Simulation summary

a shorted capacitor of wurtzite AlN (0001) between Ti-ended TiB2(0001) electrodes (8 cation planes thick, AlB2-type TiB2 strained to fit the film, abrupt single-domain model) was studied in LDA on r²SCAN+rVV10 geometries (remark: the same calculation in HSE06 missed its lab check), where its electron barrier height for polarization directed away from the interface equals 0.49 eV, its Schottky barrier for electrons ΦBn (P toward the contact) equals 2.33 eV, its hole barrier height for polarization directed away from the interface equals 3.88 eV and its hole barrier height for polarization directed toward the interface equals 2.04 eV.
Within r²SCAN+rVV10 on r²SCAN geometries, an interstitial Tl solute atom in hydrogen-containing amorphous silicon nitride (SiN:H, 20% H) (+3 charge state, Fermi level at the middle of the gap, averaged over supercells using the most stable site in each) (remark: not checked against measurements; the glass is a bond-switching model; the guest binds to a flaw of the glass in some cells) is found to have an E_sol (ref. bulk Tl) of 4.16 eV and a formation energy with μ_Tl set to the energy of an isolated Tl atom of 1.81 eV.
Within ωB97X-D3(BJ), the transition state for the gas-phase silylation reaction GaF3 + Si2H6 → Ga(SiH3)F2 + SiH3F (on the S = 0 spin surface) is found to have an imag. freq. (abs. value) of 186 cm⁻¹, a d(Ga–Si) of the additional bond between the reactants of 2.73 Å, a Mayer bond order of the additional Ga–Si bond between the two reactants of 0.23 and a Hirshfeld partial charge summed over the first reactant's atoms of -0.21 e.
The reaction Hf(NO3)4 → HfN4O12* (with its ring open) at a full inhibitor layer of aniline (bound by aniline → C6H6N* + ½ H2; 5.4 per nm²) on clean copper (111) surface (1.48 nm² supercell) was studied in r²SCAN+rVV10 (remark: not checked against measurements; a surface atom is drawn up, over an unknown barrier; an unconfirmed saddle; its electronic state is in doubt), where its transition-state level, with the zero of energy at the separated reactants equals 0.96 eV and its activation energy from the adsorbed state equals 1.45 eV.
a wurtzite AlN(0001) film sandwiched between O-terminated RuO2(100) electrodes under short-circuit conditions (single-domain slab with 8 cation planes, rutile-structured RuO2 strained to match it) was studied in PBEsol with a finer k-mesh on r²SCAN+rVV10 geometries (remark: the same calculation in HSE06 missed its lab check; an electrode reconstructed; an interface reacted), where its electron barrier height for polarization directed away from the interface equals 3.15 eV, its Schottky barrier for electrons ΦBn (P toward the contact) equals 1.83 eV, its hole barrier height for polarization directed away from the interface equals 1.03 eV and its hole barrier height for polarization directed toward the interface equals 2.35 eV.
Within binary-encounter-Bethe (BEB) theory on Hartree-Fock orbitals with an ωB97M-V threshold, gaseous Ga(NMe3) (name: (trimethylamine)gallium) (remark: not checked against measurements) is found to have a maximum total electron ionization cross section σ_max of 14.9 Å² and an E(σ_max) for electron-impact ionization of 66 eV.
the surface reaction CH3C* + O* ⟶ CH2C* + OH* on the Ru(10-15) slab was studied in r²SCAN+rVV10//rev-vdW-DF2 (remark: not checked against measurements), where its energy of reaction with all species adsorbed separately equals -0.09 eV.
Within r²SCAN+rVV10, freestanding monolayer h-BN with Si substituted at the N site (remark: depends on the cell's size; a lower bound, as the guest's own compounds aren't counted; not checked against measurements) is found to have a neutral defect formation energy (B-rich, Si from diamond-structure Si) of 5.11 eV and a neutral defect formation energy (N-rich, Si from diamond-structure Si) of 7.80 eV.
The reaction H(surface) + 1/2 Br2(g) → Br(surface) + 1/2 H2(g) on Si(111), with one H on each top Si atom, after replacing 2.6 H per nm² by Br (1.15 nm² cell) was studied in r²SCAN+rVV10 (remark: this method missed its lab check on metals), where its coverage-averaged reaction energy, 0 → this coverage equals -1.48 eV.
Within r²SCAN ΔSCF on HSE06 geometries, a Si atom (bonded to 3 Si at 2.31 to 2.38 Å; 0.0 Å from the defect's centre; 0.7 Å into the Si from the interface) at a Si dangling bond (backed by three Si, a centre of the Pb family) (charge -1; 0.7 Å into the Si from the interface) in a stack of atomistic model 3 of SiO2 on the (001) surface of silicon (remark: atoms' shifts narrowly missed their lab check; one small model of the interface; the frozen core made Si's shifts 12% too large in test molecules) is found to have a Si 2p core-level shift relative to the same atom in the defect-free structure of -1.53 eV.
Within r2SCAN meta-GGA, wurtzite AlN with Sc on 8.33% of the cation sites ((0001) film at -2% biaxial strain, one quasi-random Al44Sc4N48 cell, uniform polarization reversal through the layered hexagonal structure) (remark: not checked against measurements) is found to have a ΔEsw (switching barrier) of 551.3 meV per formula unit and a ΔE between final and initial polarization states, E_final − E_initial, with dopants kept on their original sites of 0.0 meV per formula unit.
The reaction Hf* + 4 F* + 3 CH4(g) → HfF(CH3)3(g) + 3 HF(g) at the added Hf atom (originally bonded to 6 F) on HfF4(100) with one added HfF4 unit (1.52 nm² surface cell) was studied in HSE06-D3(BJ)//r²SCAN+rVV10 (remark: r2SCAN+rVV10 missed its lab check on which materials etch), where its overall reaction energy per atom removed equals 8.55 eV.